Compound; Symmetry; Case; Method; on-site force constant along the stiffest axis (all other atoms fixed) [eV/Å²]; Self-force constant along the middle principal axis with the rest of the lattice frozen [eV/Å²]; on-site force constant along the softest direction (all other atoms fixed) [eV/Å²]
4H-SiC; P6_3mc, #186; complex formed by vanadium substituting for Si and F substituting for C, 4H polytype, charge +3, Cs symmetry, atom: the defect's F, with 3 Si as neighbours; r2SCAN; 6.67; 3.74; 2.87